fragmentation of surface-bound Rh(acac)(CO) into Rh(CO) and acac adsorbates on rhodium (211), acac: acetylacetonate
functional: RPBE//rev-vdW-DF2
activation energy from the adsorbed reactant: 0.47 eV

NBN* → BN* + N* on Ir(111)
functional: r2SCAN+rVV10//rev-vdW-DF2
remark: the same calculation in rev-vdW-DF2 missed its lab check
activation energy from the adsorbed reactant: 0.95 eV

amorphous Si₃N₄ surface with 4.3 NH₂ nm⁻² and 4.3 NH nm⁻², trimethylamine adsorbed, 1.16 nm² surface unit cell, gas-phase pressure of 10 Pa
functional: transition-state theory on ωB97M-V//r2SCAN+rVV10
remark: not checked against measurements; one patch of a glass that a learned potential made; the slab has a lower form
log₁₀ of the equilibrium fractional surface coverage of the undissociated molecule at 250 °C, reactions excluded: -6.7

Sn-for-Ti substitution at the (011) twin interface in TiSi₂ with the C54 structure, most stable site, one solute atom per 1.13 nm², with a the shortest axis and c the longest
functional: r2SCAN meta-GGA
d_min(Sn-Si) at the Sn solute: 2.79 Å
d_min(Sn-Ti) at the Sn solute: 2.94 Å
Bader charge of the tin solute: 0.29 e
Voronoi volume of the Sn solute: 17.8 Å3

ZrO₂ (amorphous) contacted on both sides by TiN(001), Ti atom (bonded to 6 N at 2.09 to 2.13 Å; 4.2 Å into the electrode from the electrode's outer plane) in a stack
functional: r2SCAN meta-GGA
remark: one small model of the interface; the stack has a lower, rebuilt form
Bader partial charge q of titanium (ground state): 1.83 e

an isolated pair of neutral P and Y atoms, lowest electronic state found, relative to the separate atoms
functional: scalar-relativistic MP2
remark: not checked against measurements
E_int at R = 1.2 Å: 49.71 eV
E_int at R = 1.3 Å: 31.89 eV
E_int at R = 1.5 Å: 13.03 eV
E_int at R = 1.6 Å: 7.833 eV
E_int at R = 1.8 Å: 1.603 eV
E_int at R = 2 Å: -1.913 eV

reaction of Ti(N(CH₃)₂)2Cl₂* with AlH₃* to give Ti(N(CH₃)₂)2Cl* and AlH₃Cl* on Al-terminated γ-TiAl(110)
functional: rev-vdW-DF2
remark: this method puts whole depositions too far uphill; a bond is so stretched that an adsorbate may be little more than its pieces
ΔE_r (each adsorbed species calculated separately): -0.34 eV

Ga₂O₃ with an amorphous structure, O atom (bonded to 3 Ga; 3.52 Å from the defect) at an O vacancy (charge +2; the missing O was bonded to 2 Ga; nearest metals Ga at 2.4 Å, Ga at 2.7 Å, Ga at 3.0 Å, Ga at 3.3 Å and Ga at 3.5 Å)
functional: LAK on r2SCAN geometries
remark: such values missed their lab check; a learned potential made the glass
C_Q(¹⁷O): 5.33 MHz

neutral Ne atom interacting with a neutral Mn atom in vacuum, best candidate found for the electronic ground state
functional: scalar-relativistic r2SCAN
energy gap between the two lowest electronic configurations found at 1.3 Å: 0.08 eV
energy gap between the two lowest electronic configurations found at 1.4 Å: 0.58 eV

a-SiO₂ (4.1 OH/nm²), band of the bend of OH bonded to Si (mixed with the Si-O stretch of OH bonded to Si; motion of the slab's own bonds; the 3rd highest in wavenumber of 3 such; one mode per cell) at the reacting site before the step O-H* + O-SiMe2(NMe2)* → (O)2SiMe2* + HNMe2 (earlier: SiMe2(NMe2)2 binds at O-H and loses NMe2 as HNMe2), supercell cross-section 1.5 nm²
functional: r2SCAN+rVV10
remark: not checked against measurements; one small patch, and a learned potential made the glass
infrared band strength per cell for out-of-plane polarisation: 0.0 km/mol

gaseous Mo(EtCp)(CO)(NO), name: carbonyl(ethylcyclopentadienyl)(nitrosyl)molybdenum
functional: binary-encounter-Bethe (BEB) theory on Hartree-Fock orbitals with an ωB97M-V threshold
remark: not checked against measurements; its ionization threshold is unsure; Hartree-Fock's electronic state may differ from DFT's
maximum of the total ionization cross section σ_ion(E) for electron collisions: 26.2 Å²
electron energy E_max at peak ionization cross section: 78 eV

the first transition state in the aqueous cleavage of the Hf-O bond of Hf(OH)3-OTi(OH)3 (a cluster model of doped or mixed HfO2) by HF, 3 further explicit waters, etchant at 1 mol/L, a path on which the metal first binds the new group; at this point: Hf-F forms
functional: ωB97M-V/SMD//B3LYP-D4
Hf-O Wiberg bond order (bond to the leaving group): 0.62
net atomic charge of the hafnium centre from intrinsic atomic orbitals: 1.73 e
partial charge on the leaving oxygen from intrinsic atomic orbital analysis: -0.77 e
WBI of the forming Hf–F bond: 0.12

InGaZnO₄ with an amorphous structure, O atom (neighbours In at 2.09 Å (which has 5 O), In at 2.10 Å (5 O), In at 2.14 Å (5 O); 2.63 Å from the defect) at an O vacancy (charge +2; the missing O was bonded to 2 In and 2 Zn; nearest metals Zn at 2.2 Å, In at 2.4 Å, In at 2.4 Å, Ga at 3.0 Å and Zn at 3.5 Å)
functional: r2SCAN meta-GGA
remark: such values missed their lab check; a learned potential made the glass; includes a lasting rearrangement of the glass
C_Q(¹⁷O): 4.13 MHz
quadrupole asymmetry parameter η: 0.27

phosphosilicate glass (PSG) with P:Si = 1:8 (Si₃₂P₄O₇₄ model), reaction P-O + HF → P-F + H-O of one molecule with one P-O bond, at the saddle point for cleavage of one representative 1.55 Å bond between the attacked P, bound to 4 O, and the leaving O, bridging 1 P and 1 Si at 147°
functional: r2SCAN+rVV10
remark: the glass is a bond-switching model; other bonds change too; the highest of 3 saddles; the H passes by way of another atom; a higher saddle may lie on the way
imaginary frequency ν‡ with the rest of the glass network frozen: 611 cm^-1
separation between the P under attack and the departing O: 2.22 Å
distance of the molecule's fluorine atom from the attacked phosphorus atom: 1.58 Å
internuclear distance r from the transferred H to the F of the attacking molecule: 3.21 Å
distance between the leaving-group oxygen and the transferring hydrogen: 1.38 Å

cubic elemental silicon (Fd3̄m), interstitial Cr atom at a coherent twin interface on the (111) plane, net charge +1 e
functional: PBEsol on r2SCAN geometries
remark: not checked against measurements
segregation energy at the lowest-energy site in the fault (negative = bound): -0.008 eV

amorphous mixed oxide of indium, gallium and zinc in the atomic proportions 1:3:2, O atom (bonded to 1 In, 1 Ga and 1 Zn at 1.86 to 2.14 Å), quenched sample no. 5, free of defects
functional: HSE06 on r2SCAN geometries
remark: such values missed their lab check; a learned potential made the glass
C_Q(¹⁷O): 5.61 MHz